Calculated properties

Compound & Symmetry & Method & Result & experiment \\
\hline
Ag1 Br6 In2 Sb1 & Fm-3m & r2SCAN+rVV10 & theoretical density 4.71 g/cm3; energy relative to the most stable decomposition products 226 meV per atom; energy of cohesion 2.59 eV atom⁻¹ & - \\
H3 Ru1 Yb1 & Pm-3m & r2SCAN meta-GGA & theoretical density 9.75 g/cm3; energy of cohesion 3.58 eV atom⁻¹; D(E$_F$) 0.887 per eV per atom & - \\
Br3 Y1 & P6$_3$/mcm & r2SCAN+rVV10 & theoretical density 3.88 g/cm3; energy relative to the most stable decomposition products 71 meV per atom; energy of cohesion 4.26 eV atom⁻¹ & Br3 Y1 (FeCl3 type, R-3): density = 3.95 g/cm³; Br3 Y1 (R-3): cohesive energy = 4.12 eV per atom (heats of formation) \\
Nb2 Sn1 & Pnma & r2SCAN meta-GGA & theoretical density 8.82 g/cm3; energy relative to the most stable decomposition products 21 meV per atom; energy of cohesion 5.53 eV atom⁻¹; D(E$_F$) 0.47 per eV per atom & - \\
O5 Sn2 W1 & C2/m & r2SCAN meta-GGA & theoretical density 6.22 g/cm3; energy relative to the most stable decomposition products 74 meV per atom; energy of cohesion 5.38 eV atom⁻¹ & - \\
Bi1 Na1 Pb3 & I4mm & r2SCAN meta-GGA & theoretical density 9.31 g/cm3; energy relative to the most stable decomposition products 88 meV per atom; energy of cohesion 2.44 eV atom⁻¹; D(E$_F$) 0.48 per eV per atom & - \\
F1 O2 Ta1 & P4/mmm & r2SCAN+rVV10 & theoretical density 6.41 g/cm3; energy relative to the most stable decomposition products 146 meV per atom; energy of cohesion 6.86 eV atom⁻¹ & - \\
Sb1 Se1 Th1 & P4/nmm & r2SCAN meta-GGA & theoretical density 8.90 g/cm3; energy of cohesion 5.12 eV atom⁻¹; D(E$_F$) 0.44 per eV per atom & - \\
Be2 Rh1 Zn1 & Fm-3m & r2SCAN meta-GGA & theoretical density 7.27 g/cm3; energy relative to the most stable decomposition products 107 meV per atom; energy of cohesion 3.98 eV atom⁻¹; D(E$_F$) 0.34 per eV per atom & - \\
Ca1 Pt1 Sr1 & Pnma & r2SCAN meta-GGA & theoretical density 6.30 g/cm3; energy relative to the most stable decomposition products -9 meV per atom; energy of cohesion 3.96 eV atom⁻¹; D(E$_F$) 0.29 per eV per atom & - \\
Ba2 Bi3 Li1 & I4mm & r2SCAN+rVV10 & theoretical density 7.36 g/cm3; energy relative to the most stable decomposition products 73 meV per atom; energy of cohesion 3.15 eV atom⁻¹; D(E$_F$) 0.53 per eV per atom & - \\
As1 Cl1 Cu1 Sc1 & P-3m1 & r2SCAN meta-GGA & theoretical density 4.46 g/cm3; energy relative to the most stable decomposition products 39 meV per atom; energy of cohesion 4.33 eV atom⁻¹ & - \\
Ga2UO6 & P-31m & r2SCAN meta-GGA & theoretical density 7.83 g/cm3; energy relative to the most stable decomposition products 35 meV per atom; energy of cohesion 5.69 eV atom⁻¹ & - \\
Li6 Rb1 Te1 & P4/mmm & r2SCAN+rVV10 & theoretical density 1.72 g/cm3; energy relative to the most stable decomposition products 208 meV per atom; energy of cohesion 1.89 eV atom⁻¹; D(E$_F$) 0.29 per eV per atom & - \\
Ag1 Au1 Br2 & C2/m & vdW-DF-cx & theoretical density 7.18 g/cm3; energy relative to the most stable decomposition products 67 meV per atom & - \\
Al1 Sr1 Zn1 & Pnma & r2SCAN meta-GGA & theoretical density 4.12 g/cm3; energy relative to the most stable decomposition products 20 meV per atom; energy of cohesion 2.55 eV atom⁻¹; D(E$_F$) 0.62 per eV per atom & - \\
Bi1 O6 Pb2 V1 & Cmc2$_1$ & r2SCAN meta-GGA & theoretical density 7.76 g/cm3; energy relative to the most stable decomposition products 6 meV per atom; energy of cohesion 4.74 eV atom⁻¹ & - \\
As1 S3 Tl3 & R3m & r2SCAN+rVV10 & theoretical density 7.05 g/cm3; energy relative to the most stable decomposition products -26 meV per atom; energy of cohesion 3.16 eV atom⁻¹ & density = 7.04 g/cm³ (ellisite, X-ray density, X-ray diffraction) \\
RbAs4O6Br & F-43m & r2SCAN+rVV10 & theoretical density 3.85 g/cm3; energy relative to the most stable decomposition products 156 meV per atom; energy of cohesion 3.93 eV atom⁻¹ & - \\
Cl6 Hf1 Li2 & C2/m & r2SCAN+rVV10 & theoretical density 3.35 g/cm3; energy relative to the most stable decomposition products -30 meV per atom; energy of cohesion 4.16 eV atom⁻¹ & - \\
Ho1 Pb1 Pd2 & P6$_3$/mmc & r2SCAN meta-GGA & theoretical density 11.95 g/cm3; energy relative to the most stable decomposition products 30 meV per atom; D(E$_F$) 0.46 per eV per atom & - \\
NaZn4AsTe3 & P63mc & r2SCAN meta-GGA & theoretical density 5.34 g/cm3; energy relative to the most stable decomposition products 33 meV per atom; energy of cohesion 2.38 eV atom⁻¹ & - \\
Cd2 Mg1 O6 Te1 & P2$_1$/c & r2SCAN meta-GGA & theoretical density 6.83 g/cm3; energy relative to the most stable decomposition products -4 meV per atom; energy of cohesion 3.98 eV atom⁻¹ & - \\
Co4 Pa3 Sn4 Th1 & I-42m & r2SCAN meta-GGA & theoretical density 10.43 g/cm3; energy relative to the most stable decomposition products 11 meV per atom; energy of cohesion 5.14 eV atom⁻¹; D(E$_F$) 0.75 per eV per atom & - \\